Compound & Space group & Case & Method & Remark & Result \\
\hline
Mg-Y-Ga compound MgY$_{4}$Ga$_{3}$ & #123 & $\mathrm{V_{Ga}}^{0}$ defect (site 2 of 3), 32-atom cell, from the pure elements & LDA & doubtful: it includes the strain energy of another functional's geometry & defect formation energy 2.6 eV \\
Sr2YTaO6 & P21/c & (010) surface, 5.9 Å film & HISS+SOC & - & ionization potential 6.4 eV \\
V-Au-Cu compound VAu$_{6}$Cu & #47 & $\mathrm{Pt_{Cu}}$ defect, 1 in 4 & PBEsol & - & substitution energy 0.1 eV \\
CuNb2O6 & - & (100) film, about 11 Å thick (on the ordered crystal's own axes), with S for the outermost O & PBEsol & - & work function 5.9 eV \\
lanthanum zirconium selenide (LaZr$_{4}$Se$_{8}$) & #166 & $\mathrm{Br_{Se}}$ defect (3-fold site), 1 in 16 & PBEsol & - & density of states within about 0.4 eV of the Fermi level 0.450 states/eV per atom \\
Ca-Zn-Ga compound Ca$_{6}$ZnGa & #139 & - & MACE-MPA-0 (machine-learned potential) & - & elastic constant C44 18.23 GPa; Poisson's ratio (Hill average) 0.213; longitudinal speed of sound in a polycrystal 4.226 km/s; transverse speed of sound in a polycrystal 2.551 km/s; elastic Debye temperature 261.1 K \\
silver copper indium telluride (AgCuIn$_{2}$Te$_{4}$) & #121 & (100) surface plane, 15.8 Å film & r2SCAN & - & surface energy 0.7 J/m² \\
SnGeSSe3 & P3m1 & neutral Ge-on-Sn antisite (next to 3 S and 3 Se), 36-atom cell, from the pure elements & LDA & doubtful: it includes the strain energy of another functional's geometry & defect formation energy 0.7 eV \\
lithium iron carbide (LiFe$_{3}$C) & #221 & - & PBEsol & - & density of states within about 0.4 eV of the Fermi level 0.851 states/eV per atom; spin polarisation near the Fermi level -61.31 %; shear modulus (Hill average) 89.15 GPa; Young's modulus (Hill average) 232.2 GPa; elastic constant C11 380.4 GPa; elastic constant C12 103.7 GPa \\
ordered ZnS$_{0.2}$Te$_{0.1}$Se$_{0.7}$ & #1 & far pair & HSE06 & doubtful: the cell, or its vacuum, may be too small for this result & interaction energy of the pair (negative for attraction) -0.033 eV \\
Mg8SiSn3 & - & (111) film, about 12 Å thick, with Cd for the outermost Mg & LDA & doubtful & work function 4.2 eV \\
Sc-Co-In compound Sc$_{3}$CoIn & #194 & - & r2SCAN & - & lattice constant a 6.891 Å; lattice constant c 5.088 Å \\
Mg5ZnGa6 & Immm & - & N12 & doubtful: it includes the strain energy of another functional's geometry & energy of formation -0.1 eV per atom \\
ordered In$_{0.375}$Ga$_{0.625}$P$_{0.25}$As$_{0.75}$ & #5 & $\mathrm{V_{Ga}}^{0}$ defect (site 1 of 4), 32-atom cell & r2SCAN & - & mean outward shift of the defect site's first shell of neighbours -0.013 Å; largest shift of a host atom 0.149 Å \\
ZrS$_{2}$I$_{2}$ & #12 & free-standing 2D crystal, 4 layers & LDA & - & ionization potential 6.2 eV \\
Mg-In compound Mg$_{7}$In$_{2}$ & #162 & (11$\bar{2}$0) surface plane, 11.0 Å film & r2SCAN & doubtful & density of states within about 0.2 eV of the Fermi level 0.415 states/eV per atom \\